Relaxed structures from a DFT study of the reaction O-H* + O-Sn(OH)3* → (O)2Sn(OH)2* + H2O (condensation; following O-H* + SnCl4 → O-SnCl3* + HCl and then O-SnCl3* + H2O → O-SnCl2(OH)* + HCl and then O-SnCl2(OH)* + H2O → O-SnCl(OH)2* + HCl and then O-SnCl(OH)2* + H2O → O-Sn(OH)3* + HCl; the grafted Sn is bonded to one O and one OH of the surface) on amorphous SiO2 with 4.1 OH per nm²

They can include metastable forms, forms that only their symmetry keeps from distorting, and reference structures, such as a clean host or a free molecule. Many lattices were held, and may come from another functional. Learned potentials proposed many of the starting structures, and made any amorphous part.

A slab (12 H, 62 O, 29 Si and 1 Sn atoms), relaxed in r2SCAN+rVV10 with the first 34 atoms held:
104
Lattice="12.0481 0 0 -0.1842 12.0409 0 0 0 25" pbc="T T F"
H 6.495 8.504 6
H 1.397 2.37 6.221
H 5.891 4.253 6.189
H 11.44 11.547 6.236
O 0.269 11.59 6.618
O 0.771 2.226 6.933
O 8.161 3.645 7.092
H 10.634 4.226 7.212
Si 6.606 3.958 7.436
Si 6.571 8.685 7.449
Si 0.771 0.764 7.654
O 7.192 10.182 7.744
H 2.94 4.14 7.884
Si 9.444 3.98 8.027
O 5.941 2.668 8.148
O 7.549 7.546 8.092
O 5.076 8.57 8.086
O 2.237 0.405 8.21
O 6.488 5.182 8.481
O 9.145 0.083 8.704
O 11.695 0.874 8.784
O 9.067 5.368 8.81
O 3.884 10.753 8.875
O 9.703 2.679 8.951
Si 7.654 6.183 8.968
Si 7.948 10.878 9
Si 3.326 0.06 9.346
Si 10.2 1.178 9.301
Si 4.285 9.267 9.312
O 8.806 9.659 9.647
O 2.968 8.441 9.835
O 6.863 11.426 10.101
O 5.329 9.28 10.562
O 2.308 11.819 10.685
Si 3.008 4.297 9.33
O 2.999 5.893 9.462
O 4.472 1.164 9.66
Si 5.36 2.519 9.667
O 4.38 3.751 9.989
O 1.802 3.591 10.156
O 7.329 6.417 10.541
Si 2.845 7.021 10.577
O 6.528 2.629 10.804
O 10.343 1.089 10.903
Si 9.205 9.477 11.214
O 1.405 6.794 11.291
O 10.692 10 11.486
O 11.732 3.265 11.562
O 4.135 7.026 11.577
Si 1.302 3.313 11.676
O 9.005 7.965 11.721
Si 7.109 11.488 11.702
O 9.045 3.182 11.764
Si 10.452 2.354 11.92
Si 4.957 8.401 11.91
Si 7.612 2.441 11.995
Si 7.657 7.09 11.967
Si 2.018 0.289 12.143
O 7.951 0.865 12.051
O 8.188 10.368 12.104
O 1.966 1.922 12.22
O 0.336 11.802 12.37
O 6.406 8.001 12.49
O 1.694 4.577 12.647
O 5.862 11.308 12.716
Si 1.179 6.125 12.761
O 3.962 9.257 12.846
Si 11.44 10.578 12.798
O 7.94 6.064 13.184
O 0.261 9.324 13.328
O 2.776 11.63 13.267
O 10.693 1.822 13.415
O 11.714 6.15 13.364
O 7.139 2.779 13.513
O 1.969 7.177 13.73
O 10.372 11.211 13.865
Si 3.371 10.28 13.956
Si 1.179 8.47 14.364
Si 5.953 11.27 14.365
Si 10.321 0.671 14.492
H 8.039 10.451 14.507
Si 8.225 6.493 14.738
O 8.754 0.942 14.838
Si 7.39 1.835 14.832
O 9.713 7.169 14.796
O 6.222 0.732 14.922
Si 11.228 6.607 14.868
O 2.288 9.511 14.888
O 7.153 10.281 14.854
O 4.584 10.666 14.936
H 7.07 8.421 15.122
O 7.135 7.483 15.371
O 0.143 7.808 15.42
O 8.262 5.155 15.667
O 11.24 0.757 15.804
H 7.32 3.727 15.934
O 11.304 5.347 15.881
O 7.336 2.771 16.148
H 11.048 1.504 16.398
Sn 9.759 4.738 16.899
H 9.122 2.429 17.161
O 10.005 2.836 17.21
H 9.028 6.482 18.492
O 9.509 5.651 18.593
